Calculated properties

Ca2Pd4Sn3As (space group P-4m2) by DFT-r2SCAN -> absolute value of eQV_zz/h at the arsenic nucleus 68.5 MHz, highest NQR transition frequency for As 34.2 MHz
HfCaLi2Cl8 (space group P-1) by r²SCAN+rVV10 -> hull distance 50 meV per atom, cohesive energy (E_coh) 4.17 eV atom⁻¹, crystallographic density D_x 2.88 g/cm^3, ΔH_f (incl. SOC) -2.286 eV atom⁻¹
Ga2Mn3Dy3Si (space group P-62m) by DFT-r2SCAN -> electric field gradient V_zz at Mn 3.18 ×10²¹ V/m², η_Q(Mn) 0.89, absolute value of eQV_zz/h at the manganese nucleus 25.4 MHz, highest NQR transition frequency for Mn 6.82 MHz, electric field gradient V_zz at Ga 2.98 ×10²¹ V/m², η_Q(Ga) 0.86
Cd2La3As6 (space group C2/m) by DFT-r2SCAN -> real part of the dielectric function at 633 nm 9.7, Im(ε) at 633 nm 8.5
V5O10B2 (space group P2_12_12) by r²SCAN+U -> electron effective mass m* 7.20 m_e
Ga4Cu3IrCa2 (space group P-4m2) by DFT-r2SCAN -> intensity reflection coefficient at 450 nm 59 %, intensity reflection coefficient at 550 nm 67 %, intensity reflection coefficient at 633 nm 73 %, intensity reflection coefficient at 650 nm 73 %
RbMgSn (space group C2/m) by DFT-r2SCAN -> rubidium 4p occupation number per atom 6.0, barycentre of the filled part of the Rb 4p band referenced to the valence band edge E_v -12.83 eV, tin 5s occupation number per atom 1.7, barycentre of the filled part of the Sn 5s band referenced to the valence band edge E_v -6.91 eV, tin 5p occupation number per atom 3.9, barycentre of the filled part of the Sn 5p band referenced to the valence band edge E_v -1.53 eV
Cu6LuO8I (space group Fm-3m) by DFT-r2SCAN -> interband contribution to ε_2 at 3 eV 4.6, interband contribution to ε_2 at 5 eV 1.5